Task: estimate the PET-OMAD-S (machine-learned potential) result for PdK2S2 (space group Immm, no. 71).
Answer: volume 23.5 Å³/atom

Task: estimate the PET-MAD-S 1.6 (machine-learned potential) result for Ga2Y2Se (space group R-3m, no. 166).
Answer: lowest optical phonon at the zone centre (negative if imaginary) 115.9 cm⁻¹

Q: What does r2SCAN give for Fe8V (space group I4/mmm, no. 139) (ε_biax = +1.5% in the (001) plane) (remark: doubtful)?
A: The density of states within about 0.2 eV of the Fermi level is 0.505 states/eV per atom, the spin polarisation near the Fermi level is -28.91 % and the largest spin moment on one atom is 2.505 μB.

Q: What does HISS give for TiMo8 (space group I4/mmm)?
A: The volume is 15.3 Å³/atom.

Q: What does r²SCAN+D3(BJ) give for C8H2Cl4O4 (space group C2/m, no. 12) (at 1.5 gigapascals)?
A: The volume is 12.9 Å³/atom.

Q: What does r2SCAN give for Sn2Hf3 (space group P4/mbm, no. 127)?
A: The density is 11.66 g/cm³, the mean distance to the nearest neighbour is 2.875 Å, the lattice constant a is 7.566 Å, the lattice constant c is 3.845 Å and the mean distance from the Sn site to its 9 nearest neighbours is 2.944 Å.

Task: estimate the PBEsol result for SnCuU (space group P63/mmc, no. 194) (ε_biax = +1% in the (0001) plane).
Answer: density of states within about 0.2 eV of the Fermi level 1.327 states/eV per atom, spin polarisation near the Fermi level 38.48 %, largest spin moment on one atom 2.057 μB, energy relative to the unstrained cell 2.192 meV/atom and mean in-plane stress, positive in tension 1.814 GPa

Q: What does HSE03 give for La6C2BiSb (space group Fm-3m, no. 225)?
A: The density of states within about 0.2 eV of the Fermi level is 0.629 states/eV per atom, the shear modulus (Hill average) is 42.54 GPa, the Young's modulus (Hill average) is 105.0 GPa, the elastic constant C11 is 138.5 GPa, the elastic constant C12 is 29.57 GPa and the elastic constant C44 is 36.04 GPa.